a-As34Ge27Se39 was studied in r²SCAN with HSE06's shift (remark: a learned potential made the glass), where its index of refraction at 1550 nm equals 3.306.